First-principles data

1. interstitial F in amorphous In-Ga-Zn oxide (In:Ga:Zn = 5:1:6), at a site where it rests at charge -1 as a fluoride ion, with F bonded to Zn at 2.20 Å, In at 2.21 Å, In at 2.26 Å, Fermi level at the conduction band minimum, against ½F2: r2SCAN meta-GGA (remark: a learned potential made the glass; not checked against measurements; one site in one model; includes a lasting rearrangement of the glass) formation energy (charge -1) -2.86 eV
2. Ru(PF3) adsorbed on Ru(0001) already carrying 5.9 P adatoms per square nanometre, 1.02 nm² of surface per periodic cell: RPBE//rev-vdW-DF2 (remark: the same calculation in rev-vdW-DF2 missed its lab check on clean surfaces; the surface itself rearranges) formation energy (against Ru(s), HF(g), PH3(g) and H2(g)) -2.03 eV
3. +2 charge state of a peroxide created by self-trapping of holes in a-In-Zn-O (In-to-Zn ratio of 2 to 1), no more than a few Å from an O site at the VB top that originally had In–O bonds of 2.02 and 2.03 Å and one Zn–O bond of 2.34 Å, Fermi level at E_c, defect-free film taken as zero: HISS (remark: a learned potential made the glass; not checked against measurements, and a related check on crystals missed; one site in one model; includes a lasting rearrangement of the glass) formation energy (charge +2) 3.02 eV
4. interstitial hydrogen near the SiO2-on-Si0.75Ge0.25(110) interface, Si0.75Ge0.25 strained to Si, 5.2 Å into the amorphous SiO2 from interface 2, bonded to 1 O at charge +1, bonded to 1 Si at charge -1, Fermi level at the VBM of Si0.75Ge0.25, against H2 molecules: HSE06 hybrid DFT (remark: one site in one model; not checked against measurements) formation energy (charge +1) 0.88 eV, formation energy (charge 0) 2.38 eV, formation energy (charge -1) 2.76 eV
5. an O vacancy near the interface of SiO2 on Si(111), 2.2 Å into the amorphous SiO2 from interface 2, at a site bonded to 2 Si, Fermi level at the VBM of Si, against O2 molecules: r2SCAN meta-GGA (remark: one site in one model; not checked against measurements) formation energy (charge 0) 5.38 eV
6. interstitial chlorine in amorphous InGaZnO4, at a site where it rests at charge -1 as a chloride ion, with Cl bonded to Zn at 2.39 Å, In at 2.70 Å, Zn at 2.71 Å, In at 2.83 Å, Fermi level at the conduction band minimum, against ½Cl2: HSE06 (relaxed in HSE06) (remark: a learned potential made the glass; not checked against measurements; one site in one model; includes a lasting rearrangement of the glass) formation energy (charge -1) -0.87 eV
7. CH adsorbed on the Si-terminated CoSi2(111) surface pre-covered by 8.1 O nm⁻², 1.12 nm² of surface per periodic cell: optB88-vdW//rev-vdW-DF2 (remark: the same calculation in rev-vdW-DF2 missed its lab check on clean surfaces; the surface itself rearranges; the layer rearranges into a lower form than its reference; an adsorbed state may be short-lived; the layer has a lower arrangement that the search missed; the search may have missed a lower arrangement of the layer; may include a further rebuilding of the surface) formation energy (against CH4(g) and H2(g)) 1.24 eV, change in adsorption energy from the clean surface (positive if weaker) -0.71 eV
8. cyclo-C(CCH)CCHCHCHCH_ads at the Mo(110) surface: RPBE//rev-vdW-DF2 (remark: the same calculation in rev-vdW-DF2 missed its lab check) formation energy (against CH4(g) and H2(g)) 9.04 eV
9. adsorbed Ir(CH2CHCCH2) on Ir(111): optB88-vdW//rev-vdW-DF2 (remark: the same calculation in rev-vdW-DF2 missed its lab check) formation energy (against Ir(s), CH4(g) and H2(g)) 4.39 eV
10. interstitial oxygen in amorphous In2O3, at a site where it rests at charge 0 as a peroxide ion, with O bonded to In at 2.13 Å, and O bonded to In at 2.11 Å, In at 2.17 Å, Fermi level at the conduction band minimum, against ½O2: HISS (remark: a learned potential made the glass; not checked against measurements, and a related check on crystals missed; one site in one model) formation energy (charge 0) 0.73 eV
11. one added water molecule (whole or as two hydroxyls) in amorphous In-Ga oxide (In:Ga = 2:1), at a site beside a void where it rests at charge 0 as two hydroxyls, with O bonded to Ga at 2.00 Å, In at 2.18 Å, In at 2.24 Å, and O bonded to In at 2.27 Å, In at 2.27 Å, In at 2.39 Å, Fermi level at the conduction band minimum, against water vapour: HSE06 (relaxed in HSE06) (remark: a learned potential made the glass; not checked against measurements, and a related check on crystals missed; without dispersion; one site in one model; the glass itself moved as HSE06 relaxed it) formation energy (charge 0) -0.71 eV
12. an interstitial N2 molecule in amorphous Ga-Zn oxide (Ga:Zn = 5:1), at a site beside a void where it rests at charge 0 as an N2 molecule, with N bonded to no metal, and N bonded to no metal, Fermi level at the conduction band minimum, against N2 gas: HSE06 (relaxed in HSE06) (remark: a learned potential made the glass; not checked against measurements; without dispersion; one site in one model) formation energy (charge 0) 1.52 eV
13. RhCl adsorbed on Rh(111) precovered with 4.0 I per nm², 1.01 nm² cell: r2SCAN+rVV10//rev-vdW-DF2 (remark: the same calculation in rev-vdW-DF2 missed its lab check on clean surfaces; the slab's lower magnetic state isn't used) formation energy (against Rh(s), HCl(g) and H2(g)) -0.05 eV, change in adsorption energy from the clean surface (positive if weaker) -0.16 eV
14. Si on C's site near the interface of SiO2 on 4H-SiC(11-20), 0.3 Å into the 4H-SiC from interface 2, at a site bonded to 1 O + 3 Si, Fermi level at the VBM of 4H-SiC, against Si and graphite: HISS (remark: one site in one model; includes a wider rearrangement of the stack; its depth differs with its charge; not checked against measurements) formation energy (charge +2) -1.92 eV, formation energy (charge -1) 5.75 eV
15. adsorbed CH2C(O)CHC(O)O on Cu(111): r2SCAN+rVV10//rev-vdW-DF2 (remark: the same calculation in rev-vdW-DF2 missed its lab check) formation energy (against CH4(g), H2O(g) and H2(g)) 6.06 eV
16. a-InGaZnO (In:Ga:Zn = 2:2:1) with one O atom replaced by N, host O site (original neighbors: Ga 1.83 Å, Zn 1.99 Å, In 2.18 Å), Fermi level: CBM, references: 1/2 N2, 1/2 O2: HISS (remark: a learned potential made the glass; not checked against measurements, and a related check on crystals missed; one site in one model) formation energy (charge +1) 6.23 eV, formation energy (charge -1) 3.87 eV